DFT results

the reaction Ru(Me-amd)2(CO)2* → Ru(Me-amd)(CO)2* + Me-amd* on Ru(0001), Me-amd: N,N'-dimethylacetamidinate; rev-vdW-DF2 (remark: DFT didn't follow the whole path); Ru-N bond length in the transition state (breaking bond) 2.13 Å; abs(ν_imag) at the TS, rigid slab 93 cm-1; net adsorbate charge at the transition state from Bader analysis -0.95 e; change in forward activation energy on including zero-point energy -0.05 eV